DFT results

Within optB88-vdW//rev-vdW-DF2, the reaction CH3C(C)NC* → CH3CC* + CN* on Al/Co-terminated CoAl(110) (remark: the same calculation in rev-vdW-DF2 missed its lab check; the program warned about an electronic state) is found to have an activation barrier relative to the adsorbed reactant of 0.75 eV.
AlMe3 adsorbed on β-Si3N4(0001) with 6.0 OH and 6.0 NH per nm² (coverage 0.67 per nm², intact) was studied in RPBE-D3//r2SCAN+rVV10 (remark: not checked against measurements; the surface is metastable, as it has a lower form), where its adsorption energy relative to half a TMA dimer in the gas phase equals -0.53 eV.
Within ωB97M-V//r2SCAN+rVV10, the reaction O-[C6H11]* + Hf(NMe2)4 → O-Hf(NMe2)3* + [C6H11]NMe2 (Hf(NMe2)4 = tetrakis(dimethylamido)hafnium) at a full inhibitor layer of 3-hexyne (bound by hexyne + H* → C6H11*; 2.5 per nm²), less one molecule per cell, on amorphous HfO$_{2}$ with 6.7 OH/nm² (1.19 nm² cell) (remark: not checked against measurements; an unconfirmed saddle; one patch of a glass that a learned potential made) is found to have a transition-state energy relative to the separated reactants of -0.11 eV and a reaction barrier from the adsorbed state of 1.08 eV.
the gas-phase silylation Ti(N(CH3)2)3Cp + Si2H6 → Ti(N(CH3)2)2(SiH3)Cp + SiH3N(CH3)2 was studied in transition-state theory with Eckart tunneling on ωB97M-V//ωB97X-D3(BJ) (remark: not checked against measurements), where its log10 of the high-pressure-limit rate constant (cm³ molecule⁻¹ s⁻¹) at 100 °C equals -35.1, its log10 of the high-pressure-limit rate constant (cm³ molecule⁻¹ s⁻¹) at 200 °C equals -31.5, its log10 of the high-pressure-limit rate constant (cm³ molecule⁻¹ s⁻¹) at 300 °C equals -29.0 and its log10 of the high-pressure-limit rate constant (cm³ molecule⁻¹ s⁻¹) at 400 °C equals -27.3.